| Formula | Case | Functional | Remark | Bader charge of C (ground state) [e] | Bader charge of C (with the core hole, counting its charge) [e] | Adsorbate's gain of Bader electrons with the core hole (which overstates the charge transfer) |
|---|---|---|---|---|---|---|
| (101) face of alpha-cristobalite SiO₂ carrying 4.9 hydroxyls per square nanometre as single silanols | C atom (in C7H9Ru; bonded to 3 C and Ru) of the adsorbed product of the step O-H* + Ru(EtCp)(dmpd) → O-Ru(EtCp)* + Hdmpd (dmpd = 2,4-dimethylpentadienyl), surface coverage 0.61 nm⁻² | r²SCAN on r²SCAN+rVV10 geometries | the product may have lower forms | -0.12 | -1.16 | 0.15 |
| pristine ruthenium (0001) substrate | C atom (bonded to 2 H and C, and to 3 Ru of the surface) of intact adsorbed (2,4-dimethylpentadienyl)(ethylcyclopentadienyl)ruthenium, surface coverage 0.99 nm⁻² | r²SCAN on r²SCAN+rVV10 geometries | partly dissociated, with a bond stretched by over 18% | -0.34 | -1.09 | 0.87 |